With r2SCAN meta-GGA, we obtain for Nb substituting for Ti (site 4 of 4) in HfZr2Ti5N4 (space group Pmm2) (1 in 15) a mean density of states in a window of roughly ±0.4 eV centred on EF of 0.472 states/eV per atom.
With DFT (PBEsol), we obtain for As1 Bi6 Sb3 Se4 (space group No. 1) a mean density of states in a window of roughly ±0.4 eV centred on EF of 0.328 states/eV per atom and a formation energy referenced to the C2/m phases of Bi₃Sb₂Se₂ and Bi₃As₂Se₂ of 3.362 meV atom⁻¹.
With r²SCAN+SOC, we obtain for a neutral silver vacancy in Ag2 Al3 La1 (space group No. 191) (simulation box of 36 atoms) a mean density of states in a window of roughly ±0.4 eV centred on EF of 0.307 states/eV per atom.
With DFT (PBEsol), we obtain for sulfur replacing chlorine in Bi2 Cl1 O4 Sm1 (space group No. 123) (substitution level 1/4) a mean density of states in a window of roughly ±0.4 eV centred on EF of 0.703 states/eV per atom, a spin polarisation of the electronic states near the Fermi level of 95.10 %, a net spin magnetic moment per cell of 19 Bohr magnetons and a largest local magnetic moment (spin contribution) of 4.864 Bohr magnetons.